We ran DFT-HSE06 on a chlorine-for-oxygen substitution next to an oxygen-site vacancy (Cl_{O}–V_{O}) in monoclinic ZrO2 (charge -2, spin 1/2, on the O site with 4 Zr at a mean 2.21 Å and the O site with 3 Zr at a mean 2.09 Å, about C1 symmetry, nucleus: Zr with 5 O at 2.13 to 2.45 Å and 1 Cl at 2.41 Å, 3.19 Å from the atom with the most spin) (remark: not checked against measurements) and found that its ⁹¹Zr quadrupole coupling constant C_Q is 18.4 MHz and its electric field gradient asymmetry parameter is 0.46.